hybrid DFT (HSE06) gives lithium lanthanum iron oxide (LiLa₂FeO₆) (R-3) (remark: not the ground state) an average volume per atom of 11.2 Å³/atom. GFN1-xTB (tight binding) gives ordered Ga₀.₅Al₀.₅P (R3m) (at 4.5 GPa) an average volume per atom of 20.7 Å³/atom. PET-OMAD-S (machine-learned potential) gives intermetallic CuAu₂In (P4/mmm) an average volume per atom of 16.6 Å³/atom. DFT (r2SCAN) gives magnesium silver gallium telluride (MgAgGaTe₃) (Cm) an average volume per atom of 31.8 Å³/atom.